DFT results

[r2SCAN+SOC] A15 Nb₃Rh, Sb incorporated on the Rh sublattice, 1 in 8: substitution energy = 0.4 eV
[AM05] cubic magnesium fluorozirconate, Bi incorporated on the Zr sublattice, 1 in 4 (remark: doubtful: it includes the strain energy of another functional's geometry): substitution energy = 9.1 eV
[HSE06 hybrid DFT] intermetallic SrRuSn₃ [I4mm, No. 107], Al incorporated on the Sn sublattice (6-fold site), 1 in 15: substitution energy = -0.1 eV
[r2SCAN meta-GGA] K₂Na₂SeTe [P4mm, No. 99], Rb incorporated on the Na sublattice, 1 in 8: substitution energy = 0.7 eV
[r2SCAN+rVV10] Ga₅As₃Se₃ [Pmm2, No. 25], Hg incorporated on the Ga sublattice (next to 3 As and 1 Se), 1 in 30: substitution energy = 1.7 eV
[r2SCAN+D3(BJ)] Hf3ZrS2Se6 [P3m1], Br substituting for S (site 1 of 2), 1 in 8: substitution energy = 0.5 eV
[GGA-PBEsol] intermetallic NbPt₉Ga₂ [P4/mmm, No. 123], Cd incorporated on the Ga sublattice, 1 in 4: substitution energy = 0.9 eV
[r2SCAN meta-GGA] cinnabar-type mercury(II) selenide, Bi incorporated on the Hg sublattice, 1 in 12: substitution energy = 0.8 eV
[GGA-PBEsol] pyrite-type palladium diselenide, In incorporated on the Pd sublattice, 1 in 8: substitution energy = 0.4 eV
[PET-OMat-S (machine-learned potential)] GeBi4Se7 [P-3m1], Te substituting for Se (site 1 of 4), 1 in 21 (remark: doubtful: it includes the strain energy of another functional's geometry): substitution energy = 0.5 eV
[BLYP] intermetallic IrRhCoAl₃ [P4mm, No. 99], Ag incorporated on the Ir sublattice, 1 in 4 (remark: doubtful: it includes the strain energy of another functional's geometry): substitution energy = 2.4 eV
[MACE-MPA-0 (machine-learned potential)] La5Pt2Sn [Fmmm], Sr substituting for La (3-fold site), 1 in 20: substitution energy = 0.3 eV
[MS-B86bl] intermetallic Mn₇Fe₉ [Pm3̄m, No. 221], Mo incorporated on the Fe sublattice (next to 8 Fe), 1 in 18 (remark: doubtful: it includes the strain energy of another functional's geometry): substitution energy = -0.2 eV
[BEEF-vdW] famatinite-type Cu₃AsSe₄, Ta incorporated on the Cu sublattice (site 2 of 2), 1 in 15 (remark: doubtful: it includes the strain energy of another functional's geometry): substitution energy = -0.8 eV
[GGA-PBEsol] Sc₆SiSe₃S₂ [C2/m, No. 12], In incorporated on the Sc sublattice (site 2 of 2), 1 in 18: substitution energy = 3.5 eV
[r2SCAN meta-GGA] GeSi₆C [Amm2, No. 38], Bi incorporated on the Ge sublattice, 1 in 4: substitution energy = 1.9 eV
[r2SCAN meta-GGA] rhombohedral Bi2Se3 [R-3m], Y substituting for Bi, 1 in 14 (remark: doubtful: it includes the strain energy of another functional's geometry): substitution energy = -4.3 eV
[HSE06 hybrid DFT] Al2SiO5 [Pnnm], Pb substituting for Al (5-fold site), 1 in 8 (remark: doubtful: two programs disagree under PBEsol): substitution energy = 8.6 eV
[r2SCAN+rVV10] Cs₂NaFeCl₆ (cesium sodium iron chloride) [I4/mmm, No. 139], Se incorporated on the Cl sublattice, 1 in 18: substitution energy = 2.9 eV
[HSE06 hybrid DFT] InCdBr₃ (indium cadmium bromide) [Pnma, No. 62], S incorporated on the Br sublattice (2-fold site), 1 in 24: substitution energy = 1.4 eV
[HSE06 hybrid DFT] Pt (platinum) [I4/mmm, No. 139], Be on a lattice site, 1 in 36: substitution energy = -1.7 eV
[GGA-PBEsol] Hf3Si3N8 [C2], In substituting for Si (site 2 of 2), 1 in 6: substitution energy = 2.3 eV
[GGA-PBEsol] In₃Ga₅P₂As₆ [Cm, No. 8], Se incorporated on the As sublattice (site 2 of 6), 1 in 18 (remark: doubtful): substitution energy = 0.0 eV
[rVV10] In3GaSe2S2 [P3m1], Sn substituting for In (site 4 of 6), 1 in 18: substitution energy = 1.0 eV
[DFT-LDA] BaSrSn₂Se₄ (barium strontium tin selenide) [P2/m, No. 10], Bi incorporated on the Sn sublattice (site 1 of 2), 1 in 8 (remark: doubtful: it includes the strain energy of another functional's geometry): substitution energy = 1.0 eV
[AM05] Y6Co2Zn [Immm], Fe substituting for Co (9-fold site), 1 in 8 (remark: doubtful: it includes the strain energy of another functional's geometry): substitution energy = 1.0 eV
[vdW-DF-cx] Nb2W2Ge3Si5 [Pmm2], As substituting for Ge (site 2 of 3), 1 in 6 (remark: doubtful: it includes the strain energy of another functional's geometry): substitution energy = -0.1 eV
[HSE06 hybrid DFT] intermetallic Pd₃In [Pm3̄m, No. 221], Sr incorporated on the In sublattice, 1 in 8: substitution energy = 0.5 eV
[PET-OMat-S (machine-learned potential)] pyrite-type ruthenium(IV) sulfide, Cl incorporated on the S sublattice, 1 in 16: substitution energy = 1.0 eV
[MS-PBEl] Ti₃SiN₂ [P6₃/mmc, No. 194], Sn incorporated on the Si sublattice, 1 in 8 (remark: doubtful: it includes the strain energy of another functional's geometry): substitution energy = 0.8 eV
[r2SCAN+D3(BJ)-ATM] Sr₂SnO₄ (distrontium stannate) [Cmce, No. 64], Te incorporated on the Sn sublattice, 1 in 4 (remark: doubtful: it includes the strain energy of another functional's geometry): substitution energy = 3.7 eV
[GGA-PBEsol] stannite Cu₂ZnSiTe₄ [I4̄2m, No. 121], Ge incorporated on the Zn sublattice, 1 in 4: substitution energy = 1.5 eV